{"compound": "WNbS3Se", "system": "sheet, -0.75% uniaxial strain in its plane, at right angles to a shortest lattice vector", "method": "PBE", "lattice constant a [Å]": 3.312, "lattice constant b [Å]": 5.694, "mean distance to the nearest neighbour [Å]": 2.451, "height between the outermost atoms [Å]": 3.285, "shortest distance from Nb to its first shell of neighbours [Å]": 2.450, "longest distance from Nb to its first shell of neighbours [Å]": 2.594}
{"compound": "Zr2FeIr5B2", "space_group": "P4/mbm", "method": "PBE", "lattice constant a [Å]": 9.180, "lattice constant c [Å]": 3.285}
{"compound": "Ga₂AlN₃", "space_group": "Cmc2₁, no. 36", "system": "-2.4% biaxial strain in the (001) plane", "method": "PBEsol", "lattice constant a [Å]": 3.082, "lattice constant b [Å]": 16.00, "lattice constant c [Å]": 5.188, "density [g/cm³]": 5.411, "mean distance to the nearest neighbour [Å]": 1.885, "shortest distance from Al to its first shell of neighbours [Å]": 1.860}
{"compound": "Ti₂PdNiSi₄", "space_group": "Pm, no. 6", "method": "PBEsol", "lattice constant a [Å]": 4.728, "lattice constant b [Å]": 3.711, "lattice constant c [Å]": 6.306, "density [g/cm³]": 5.605, "mean distance to the nearest neighbour [Å]": 2.403, "β of the conventional cell [°]": 92.33}
{"compound": "SnHfO₄", "space_group": "P4̄2₁m, no. 113", "system": "-1.5% uniaxial strain along [110]", "method": "r2SCAN", "lattice constant a [Å]": 4.753, "lattice constant c [Å]": 6.468, "density [g/cm³]": 8.210, "mean distance to the nearest neighbour [Å]": 2.051, "shortest distance from O to its first shell of neighbours [Å]": 2.033, "longest distance from O to its first shell of neighbours [Å]": 2.091}
{"compound": "Si₆C₅Ge", "space_group": "P3m1, no. 156", "method": "rev-vdW-DF2", "lattice constant a [Å]": 3.064, "lattice constant c [Å]": 18.17, "density [g/cm³]": 3.386, "mean distance to the nearest neighbour [Å]": 1.935}
{"compound": "MoVSe₄", "space_group": "P6̄m2, no. 187", "system": "-2.25% biaxial strain in the (0001) plane", "method": "rev-vdW-DF2", "lattice constant a [Å]": 3.234, "lattice constant c [Å]": 12.95, "density [g/cm³]": 6.551, "mean distance to the nearest neighbour [Å]": 2.498, "shortest distance from Se to its first shell of neighbours [Å]": 2.470, "longest distance from Se to its first shell of neighbours [Å]": 2.526}
{"compound": "NaMoS3", "space_group": "Pm-3m", "system": "at 1.5 GPa", "method": "LDA", "lattice constant a [Å]": 4.636, "density [g/cm³]": 3.586, "mean distance to the nearest neighbour [Å]": 2.510, "shortest distance from S to its first shell of neighbours [Å]": 2.318, "longest distance from S to its first shell of neighbours [Å]": 2.318, "change in volume [%]": -1.491}